Compound, Space group, System, Method, Remark, Result, experiment
Hf2SeTe3, P3m1, -, optB88-vdW, -, theoretical band-gap energy 0.0 eV, -
NiAs-type NbS, -, (0001) plane strained biaxially by +3%, r2SCAN meta-GGA, -, lattice constant a 3.394 Å; unit-cell edge length c 6.480 Å; density 6.422 g/cc; nearest-neighbor distance averaged over all atoms 2.542 Å; minimum first-shell distance around Nb 2.542 Å; largest Nb–ligand distance in the first coordination shell 2.542 Å, "unstrained NbS (NiAs type, P63/mmc): a = 3.32, c = 6.46 Å (with excess S, X-ray powder diffraction)"
ordered AlP0.4As0.6, R3m, -, DFT (PBEsol), -, ΔHf -0.5 eV/atom, -
GeS, -, two-dimensional (2D) nanosheet, DFT (PBE), doubtful: it relaxed to a cell whose proportions differ from the given one's by over 8%, E_vac − E_VBM 5.1 eV, -